Computed values

When AgBi₂S₃Cl (P2₁/m) is calculated with HSE06 with spin-orbit coupling, the HSE06 direct–fundamental gap difference including SOC is 0.20 eV and the HSE06 band gap reduction due to spin-orbit coupling is 0.27 eV.